First-principles data

ωB97M-V//ωB97X-D3(BJ) run on the gas-phase dissociative ionization e⁻ + SiH3(nPr) → SiH3 + nPr⁺ (rearranged) + 2 e⁻ (remark: not checked against measurements) finished: thermochemical threshold at 0 K = 10.73 eV
r²SCAN-D4//ωB97X-D3(BJ) run on gas-phase ion-pair formation e⁻ + Ta(SiMe3)Cl4 → TaCl4⁻ + SiMe3⁺ + e⁻ (remark: not checked against measurements; a ground state's spin is unsure) finished: thermochemical threshold at 0 K = 6.59 eV
B2GP-PLYP-D3(BJ)//ωB97X-D3(BJ) run on gas-phase ion-pair formation e⁻ + Hthd → (CH3)3CCCHC(O)C(CH3)3⁺ + OH⁻ + e⁻, parent molecule: 2,2,6,6-tetramethyl-3,5-heptanedione (enol) (remark: not checked against measurements) finished: thermochemical threshold at 0 K = 10.25 eV
ωB97M-V//ωB97X-D3(BJ) run on gas-phase dissociative ionization e⁻ + ZnMe(NEt2) → Zn(NEt2)⁺ + CH3 + 2 e⁻ (remark: not checked against measurements) finished: thermochemical threshold at 0 K = 10.41 eV
PBE0-D3(BJ)//ωB97X-D3(BJ) run on the gas-phase dissociative ionization e⁻ + 4-ClC6H4NH2 → C6H5ClN⁺ (SMILES [NH]c1ccc(Cl)cc1) + H + 2 e⁻, parent molecule: 4-chloroaniline finished: thermochemical threshold at 0 K = 11.70 eV
r²SCAN-D4//ωB97X-D3(BJ) run on gas-phase dissociative electron attachment e⁻ + AlH2(OEt) → AlH(OEt) + H⁻ (remark: not checked against measurements) finished: thermochemical threshold at 0 K = 2.72 eV
B2GP-PLYP-D3(BJ)//ωB97X-D3(BJ) run on gas-phase dissociative electron attachment e⁻ + GaMe(tBu) → Ga(tBu) + CH3⁻ (remark: not checked against measurements) finished: thermochemical threshold at 0 K = 1.48 eV
PBE0-D3(BJ)//ωB97X-D3(BJ) run on dissociative electron attachment to gas-phase In(SiH₃)₂ producing In(SiH₃)⁻ and SiH₃ (remark: not checked against measurements) finished: thermochemical threshold at 0 K = 0.51 eV
B2GP-PLYP-D3(BJ)//ωB97X-D3(BJ) run on gas-phase dissociative ionization e⁻ + (SiMeCl2)2 → CH3SiCl2SiCl2CH2 + H⁺ + 2 e⁻, parent molecule: 1,1,2,2-tetrachloro-1,2-dimethyldisilane (remark: not checked against measurements) finished: thermochemical threshold at 0 K = 17.83 eV
B2GP-PLYP-D3(BJ)//ωB97X-D3(BJ) run on electron-induced heterolytic dissociation GaCl(NH₃) → GaCl⁻ + NH₃⁺ in the gas phase (remark: not checked against measurements) finished: thermochemical threshold at 0 K = 10.27 eV
B2GP-PLYP-D3(BJ)//ωB97X-D3(BJ) run on gas-phase dissociative ionization e⁻ + PCl2(OtBu) → PCl(OtBu)⁺ + Cl + 2 e⁻ (remark: not checked against measurements) finished: thermochemical threshold at 0 K = 10.42 eV
B2GP-PLYP-D3(BJ)//ωB97X-D3(BJ) run on gas-phase dissociative electron attachment e⁻ + AlMe2(GeH3) → AlMe(GeH3) + CH3⁻ (remark: not checked against measurements) finished: thermochemical threshold at 0 K = 3.42 eV